Compound & Symmetry & System & Method & Remark & Result \\
\hline
gas-phase dissociative ionization e⁻ + MnCpF → MnF + Cp⁺ + 2 e⁻ & - & - & r2SCAN-D4//ωB97X-D3(BJ) & not checked against measurements & 0 K thermochemical threshold energy 11.29 eV \\
alpha-quartz silica & - & potassium interstitial, spin-polarized, total moment 0 μB at charge state +1 and 1 μB at charge state 0 & HISS & one charge is never the lowest (negative U); one vibration describes it poorly; such values missed their lab check & Huang–Rhys factor in charge state +1, starting from the geometry of charge state 0 150; effective phonon energy ħΩ in charge state +1, along the +1/0 configuration coordinate 22 meV; effective phonon energy ħΩ in charge state 0, along the +1/0 configuration coordinate 25 meV; FWHM at 0 K of the luminescence from hole capture by a centre of charge 0 0.69 eV \\
gas-phase reaction AsCl3 + NH3 → AsCl2(NH2) + HCl & - & - & transition-state theory on PBE0-D3(BJ) & not checked against measurements; the saddle lies below the separated products; the barrier from the reactants' complex may be much higher & log10 of the pseudo-first-order rate constant in s⁻¹ at 100 Pa of co-reactant and 200 °C 0.1; log10 of the pseudo-first-order rate constant in s⁻¹ at 100 Pa of co-reactant and 300 °C 0.6; log10 of the pseudo-first-order rate constant in s⁻¹ at 100 Pa of co-reactant and 400 °C 0.9 \\
gaseous SiF2(OiPr) & - & name: difluoro(isopropoxo)silicon & CCSD(T)//ωB97X-D3(BJ) & not checked against measurements & vertical IP 9.17 eV; IP_ad 7.55 eV; vertical electron affinity (VEA) 1.17 eV; electron affinity E(optimized neutral) − E(optimized anion) 2.07 eV; anion vertical electron detachment energy (VEDE) 3.01 eV \\
gas-phase dissociative ionization e⁻ + AlMe3(NHMe2) → AlMe2(NHMe2) + CH3⁺ + 2 e⁻ & - & - & r2SCAN-D4//ωB97X-D3(BJ) & not checked against measurements & 0 K thermochemical threshold energy 13.53 eV \\
H₂O/GaN(0001) with NH₂ and NH₃ on the top-layer Ga atoms in a 3:1 ratio & - & molecularly adsorbed at 0.95 per nm² & RPA+rSE@PBEsol//r2SCAN+rVV10 & not checked against measurements; the slab has an unscreened polarization field & E_ad (negative values indicate attraction to the surface) -0.32 eV \\
Sc-substituted wurtzite AlN (8.33% cation-site substitution) & - & (0001)-oriented film at +2% epitaxial strain, biaxial, one Al₄₄Sc₄N₄₈ special quasirandom structure, uniform switching through the hexagonal layered (h-BN-type) phase & r²SCAN & not checked against measurements & transition-state energy for polarization switching, relative to the initial polar state 242.5 meV per formula unit; end-point energy difference of the switching path (final minus initial) at fixed dopant arrangement 0.0 meV per formula unit \\
clean (0001) facet of Ru & - & reaction Ru(tmm)(CO)3 → C7H5O3Ru* + H* (by C-H scission; Ru(tmm)(CO)3 = tricarbonyl(trimethylenemethane)ruthenium) at a full inhibitor layer of methanethiol (bound by MeSH → CH3S* + ½ H2; 6.3 per nm²), less one molecule per cell,, surface cell area 1.57 nm², p = 10 Pa & transition-state theory on optB88-vdW//r2SCAN+rVV10 & not checked against measurements; an unconfirmed saddle; other bonds change too; the inhibitors move aside, over an unknown barrier; with estimated vibrations & log10 of the back-reaction rate constant in s⁻¹ at 250 °C 6.9 \\
m-hafnium oxide & - & aluminum incorporated on the hafnium sublattice next to the hydrogen interstitial, charge +1, spin 1/2, about C1 symmetry, nucleus: Hf with 7 O at 2.03 to 2.20 Å, 2.2 Å from the atom with the most spin & DD-PBE0 on HSE06 geometries & a lower, rearranged state exists; the isotropic part lacks core polarization & Hf-177 isotropic HFCC -15.2 MHz; ¹⁷⁷Hf anisotropic hyperfine parameter b (A∥ = a + 2b) -0.60 MHz \\
gold (Au) & #225 & Mo replacing Au at the coherent twin interface with (111) twin plane & r²SCAN & this method missed its lab check & Δγ per 1% of sites (dilute random solution estimate) 2.2 mJ/m² \\
electron-impact fragmentation of SnClBr₃ gas into the cation SnClBr₂⁺ and the atomic anion Br⁻ & - & - & r2SCAN-D4//ωB97X-D3(BJ) & not checked against measurements & 0 K thermochemical threshold energy 8.06 eV \\
non-crystalline HfO₂ layer over a non-crystalline InGaZn₄O₇ underlayer & - & model's 2 O atoms bonded to three Zn in the amorphous InGaZn4O7 in a stack & PBEsol on HSE06 geometries & atoms' shifts narrowly missed their lab check; one small model of the interface & mean O 1s chemical shift (initial state) from the average binding energy in the bulk-like region of the amorphous InGaZn₄O₇ -0.37 eV; minimum initial-state O 1s core-level shift relative to the mean line inside the amorphous InGaZn₄O₇ -0.55 eV; highest initial-state contribution to the oxygen 1s binding-energy shift relative to the mean line inside the a-InGaZn₄O₇ -0.19 eV \\